Computed values

| Crystal | Symmetry | System | Theory | Remark | Result | experiment |
|---|---|---|---|---|---|---|
| orthorhombic indium gallium aluminum arsenide (InGa<sub>2</sub>Al<sub>2</sub>As<sub>5</sub>) | No. 44 | - | RPBE | - | hole effective mass m<sub>h</sub>* harmonically averaged over directions 0.177 m₀ | - |
| β-molybdenum digermanide(001) slab | - | 16.4 Å thick layer | GGA-PBEsol | - | mean nearest-neighbour distance 2.659 angstrom; slab thickness d between the centres of the outermost atoms 14.94 angstrom; shortest nearest-neighbor distance 2.638 angstrom | - |
| triclinic ordered Hf<sub>0.75</sub>Zr<sub>0.25</sub>O<sub>2</sub> | No. 1 | - | GGA-PBEsol | - | calculated largest energy gap near the Fermi level 3.809 eV; calculated HOMO-LUMO gap 3.809 eV | - |
| BP (boron monophosphide) | - | 2D sheet | PBE+D3 | - | EA 4.18 eV | - |
| tetragonal ordered GaAs<sub>0.2</sub>Sb<sub>0.8</sub>(100) slab | No. 82 | 19.0 Å thick layer | HSE06@PBE | - | calculated lowest direct bandgap 1.286 eV | bulk GaAs0.2Sb0.8 (alloy, F-43m): band gap = 0.68 eV (polycrystal, 300 K, optical) |
| trigonal TiSi<sub>3</sub>C<sub>4</sub> | No. 156 | - | PET-OMAD-S (machine-learned potential) | - | lowest zone-center optical phonon frequency (negative if imaginary) 116.4 cm⁻¹ | - |
| orthorhombic MgZnGeO<sub>4</sub> | No. 74 | neutral H in an interstitial position, supercell of 28 atoms | RPBE | - | calculated largest energy gap near the Fermi level 1.767 eV; calculated HOMO-LUMO gap 0.000 eV | - |
| cubic dimagnesium stannide(111) slab | - | 7.8 Å thick layer | GGA-PBE | - | calculated E<sub>g</sub> 0.46 eV | bulk Mg2Sn (antifluorite, Fm-3m): band gap = 0.35 eV |
| zinc-blende Si<sub>0.5</sub>Ge<sub>0.5</sub>(110) slab | - | 13.9 Å film with H-terminated surfaces | GGA-PBE | - | EA 3.53 eV | - |
| Y2In2Sc4Al3GaN12 | C2 | - | MACE-MPA-0 (machine-learned potential) | - | mean atomic volume 11.5 Å³/atom | - |
| orthorhombic hafnium tungsten oxide (HfWO<sub>4</sub>) | No. 31 | (100) facet, 6.1 Å thick layer | GGA-PBE | - | surface formation energy 0.88 J m⁻² | - |
| MgCeLuGe2 | Cmmm | - | GGA-PBEsol | - | lattice constant a 10.04 angstrom; cell parameter along the b axis 10.29 angstrom; unit-cell edge length c 4.212 angstrom | - |
| rhombohedral barium germanide (BaGe<sub>3</sub>) | No. 166 | - | r²SCAN | - | mean atomic volume 25.4 Å³/atom | - |
| monoclinic GeSi<sub>2</sub>O<sub>6</sub> | No. 5 | - | GGA-PBEsol | - | mean atomic volume 13.1 Å³/atom | - |
| quartz-type germanium oxide(0001) slab | - | 5.7 Å thick layer | PBE+D3 | - | calculated lowest direct bandgap 2.232 eV | bulk GeO2 (hexagonal, quartz type, P3121): band gap = 6.6 eV |
| NbW2 | Fmmm | - | GGA-PBEsol | - | N(E) within ~0.2 eV of E<sub>F</sub> 0.456 states/eV per atom; Fermi velocity averaged over the Fermi surface 7.820 10⁵ m/s | - |
| HfZrTi2Si8 | Amm2 | neutral Si vacancy (site 6 of 6), 36-atom cell, from the pure elements | GGA-PBE | doubtful: it includes the strain energy of another functional's geometry | energy of formation 1.46 eV | - |
| delta′-NbN | P63/mmc | - | GGA-PBEsol | - | N(E) within ~0.2 eV of E<sub>F</sub> 0.205 states/eV per atom; Fermi velocity averaged over the Fermi surface 4.605 10⁵ m/s | - |
| orthorhombic titanium palladium silicide (TiPdSi<sub>2</sub>) | No. 26 | (010) facet, 4.8 Å thick layer | LDA | doubtful: it includes the strain energy of another functional's geometry | surface formation energy 1.70 J m⁻² | - |
| monoclinic GeSi<sub>2</sub> | No. 8 | substitutional P on the Si site (site 5 of 8), x_P = 12.5% | GGA-PBE | - | lattice constant a 20.14 angstrom; cell parameter along the b axis 3.936 angstrom; unit-cell edge length c 6.805 angstrom; ⟨d⟩ from the doped site to its 4 NNs 2.375 angstrom; relative change in volume per atom -1.394 % | - |
| RhPd intermetallic | - | (110) slab, thickness ≈ 8 Å, indexed as {100} in the underlying cubic cell, Ag substituted for the outermost Pd | GGA-PBE | - | work function Φ 4.92 eV | - |
| orthorhombic Sn<sub>2</sub>GeSiO<sub>8</sub> | No. 44 | - | r²SCAN | - | conduction-band effective mass 0.27 m₀ | - |
| trigonal hafnium tantalum carbide (HfTa<sub>2</sub>C<sub>3</sub>) | No. 164 | neutral Ta vacancy (site 1 of 3), supercell of 48 atoms | LDA | - | N(E) within ~0.4 eV of E<sub>F</sub> 0.278 states/eV per atom | - |
| monoclinic ordered Hf<sub>0.8</sub>Zr<sub>0.2</sub>C(100) slab | No. 12 | 4.7 Å thick layer | r²SCAN | doubtful: it includes the strain energy of another functional's geometry | surface formation energy 4.38 J m⁻² | - |
| hexagonal WSeTe | No. 187 | neutral W vacancy (next to 6 Te), 24-site supercell, all Δμ = 0 relative to the elemental phases | PET-OMat-S+D3(BJ) (machine-learned potential) | - | energy of formation 1.94 eV | - |
| tetragonal BaFe<sub>2</sub>PAs | No. 107 | - | GGA-PBEsol | - | mean atomic volume 18.0 Å³/atom | - |
| rhombohedral zirconium niobium carbide (ZrNbC<sub>2</sub>) | No. 166 | (10-10) facet, 3.7 Å thick layer | PET-MAD-S 1.6 (machine-learned potential) | - | surface formation energy 2.93 J m⁻² | - |
| orthorhombic CrSb<sub>2</sub> (chromium diantimonide) | No. 58 | (010) facet, 6.8 Å thick layer | LDA | doubtful: it includes the strain energy of another functional's geometry | surface formation energy 1.14 J m⁻² | - |
| orthorhombic BaS<sub>2</sub> (barium disulfide) | No. 65 | (100) facet, 8.6 Å thick layer | GGA-PBE | - | surface formation energy 0.71 J m⁻² | - |
| Bi2Sb2STeSe4 | Pm | - | PBE+D3(BJ) | - | mean atomic volume 27.8 Å³/atom | - |
| monoclinic ordered Sn<sub>0.75</sub>Si<sub>0.25</sub>O<sub>2</sub> | No. 3 | - | GGA-PBEsol | doubtful | hole effective mass m<sub>h</sub>* harmonically averaged over directions 2.228 m₀ | - |
| monoclinic Zn<sub>3</sub>CdS<sub>3</sub>Se | No. 8 | - | GLLB-SC | - | conduction-band effective mass 0.18 m₀ | - |